Computed values

Pb₃UO₆ (space group P2₁/c, No. 14) by r2SCAN+rVV10 → enthalpy of formation -2.1 eV per atom
Rh₂BiSb (space group Pmn2₁, No. 31) by r2SCAN → enthalpy of formation -0.4 eV per atom
LuZnGaO₄ (space group R3m, No. 160) by HSE06 → enthalpy of formation -2.4 eV per atom
BaVO₃ (space group P6₃/mmc, No. 194) by r2SCAN → enthalpy of formation -2.9 eV per atom
TiNbRu₂ (space group Fm3̄m, No. 225) by PBE → enthalpy of formation -0.5 eV per atom
Na₃Mn₂ZnP₃ (space group P3m1, No. 156) by r2SCAN+rVV10 → enthalpy of formation -0.5 eV per atom
CsClO4 (space group P4/nmm) by r2SCAN → enthalpy of formation -0.7 eV per atom [experimental value: CsClO4 (Pnma): formation enthalpy -443.1 kJ/mol (298 K)]
Cr₂O₃F (space group P1, No. 1) by r2SCAN+U → enthalpy of formation -2.3 eV per atom
CrMo₂O₆ (space group P2₁/c, No. 14) by PBE → enthalpy of formation -1.9 eV per atom
Ba₃In₂O₅Br (space group P4/mmm, No. 123) by r2SCAN+rVV10 → enthalpy of formation -2.3 eV per atom
ZrSiO4 (space group I41/amd) by r2SCAN → enthalpy of formation -3.4 eV per atom [experimental value: formation enthalpy -2033.4 kJ/mol (zircon)]
MgNiGe (space group F4̄3m, No. 216) by r2SCAN → enthalpy of formation -0.2 eV per atom
V₄RhPtB₄ (space group Pmmm, No. 47) by r2SCAN → enthalpy of formation -0.7 eV per atom
CsCl-type strontium sulfide by HSE06 → enthalpy of formation -2.0 eV per atom [experimental value: SrS (NaCl type, Fm-3m): formation enthalpy -108.1 kcal/mol, or -2.344 eV/atom]
antimony sulfobromide (space group Pmc2₁, No. 26) by r2SCAN+D4 → enthalpy of formation -0.4 eV per atom
BaMn₂O₄ (space group Ama2, No. 40) by r2SCAN+U+rVV10 → enthalpy of formation -2.3 eV per atom
Mn₂O₂(SO₄) (space group P4̄2m, No. 111) by PBE → enthalpy of formation -1.4 eV per atom
SrCu₂In₃ (space group P6/mmm, No. 191) by r2SCAN → enthalpy of formation -0.3 eV per atom
TlTiWO₅F (space group Ima2, No. 46) by PBEsol → enthalpy of formation -2.2 eV per atom
Ga2AlN3 (space group Cmc21) by r2SCAN → enthalpy of formation -1.0 eV per atom
Cs₂Al₂As₂O₇ (space group P3̄m1, No. 164) by r2SCAN → enthalpy of formation -2.2 eV per atom
gray arsenic by r2SCAN+rVV10 → enthalpy of formation 0.0 eV per atom [experimental value: As (γ, yellow): formation enthalpy 3.53 kcal/mol, or 0.153 eV/atom (298 K, relative to α gray As)]
K₂BaWO₅ (space group Imm2, No. 44) by r2SCAN → enthalpy of formation -2.5 eV per atom
Ni₅Ga₃Sn₂ (space group Cmcm, No. 63) by r2SCAN → enthalpy of formation -0.3 eV per atom
ThC₆ (space group R3̄m, No. 166) by r2SCAN → enthalpy of formation 0.0 eV per atom
Cs2KCrF6 (space group Fm-3m) by r2SCAN+U → enthalpy of formation -3.2 eV per atom
FeCrF₆ (space group Fm3̄m, No. 225) by r2SCAN+U → enthalpy of formation -2.8 eV per atom
SrHgO₂ (space group R3̄m, No. 166) by r2SCAN+U → enthalpy of formation -1.9 eV per atom
MnSnS3 (space group R3c) by r2SCAN → enthalpy of formation -0.7 eV per atom
ReNi₄ (space group I4/m, No. 87) by r2SCAN → enthalpy of formation 0.0 eV per atom
AgIn₃As₂S₂ (space group P4̄m2, No. 115) by r2SCAN → enthalpy of formation -0.5 eV per atom
Zn2Pt3O8 (space group R-3m) by PBE → enthalpy of formation -0.7 eV per atom